Simulation summary

| Compound | Space group | Case | expt. | Method | Result |
|---|---|---|---|---|---|
| CuZr3PS4 | P2/m | - | - | r²SCAN | E_form -1.49 eV per atom |
| Li2BaPt2 | I4/mmm | (103) surface | - | r²SCAN | electron work function 3.17 eV |
| rhombohedral potassium azide | R-3m, No. 166 | - | KN3 (I4/mcm): formation enthalpy -0.33 kcal/mol | r2SCAN+rVV10 | E_form -0.20 eV per atom |
| cubic Sr2FeH6 | Fm-3m, No. 225 | - | - | r²SCAN | net magnetization 0.00 μB/atom |